Compound	Space group	Case	Functional	Mean atomic volume [A^3/atom]
Hg2Pb3S2Te3	Cm	+1.6% [010] uniaxial strain	DFT-PBEsol	28.5
F6FeNa	R-3	-	DFT-PBEsol	12.2